Computed values

In2AsPS6 (Pmmm) by DFT-HSE06 => formation energy from the elements -0.2 eV atom⁻¹
Hf6NiBi2 (P-62m) by DFT-r2SCAN => formation energy from the elements -0.3 eV atom⁻¹